Simulation summary

Crystal, Symmetry, Method, Width of the photon-energy range with hyperbolic dispersion [eV], Average interband ε₂ between 800 and 2500 nm
tetragonal PdPb₂, I4/mcm, r2SCAN, 0.00, 51
hexagonal La₃Pt₁₃B₂, P6/mmm, r2SCAN, 0.00, 48
rhombohedral Ca₃Au₄Sn, R3̄m, r2SCAN, 0.00, 41
SrLaCu10, Pmmm, r2SCAN, 0.00, 41
Zr6AuAl, P4/mmm, r2SCAN, 0.00, 51
tetragonal Y₂ZnGa₂, P4/mbm, r2SCAN, 0.00, 33
monoclinic Y₃CuZn₃, C2/m, r2SCAN, 0.00, 46
HfPt5Zn4, P4/mmm, r2SCAN, 0.00, 28
SrPtAl, Pnma, r2SCAN, 0.00, 35
tetragonal Ce₂SnO₂, I4/mmm, r2SCAN, 0.00, 24
orthorhombic La₃Al₂, Immm, r2SCAN, 0.00, 38
ScPtZn4, Pmma, r2SCAN, 0.00, 38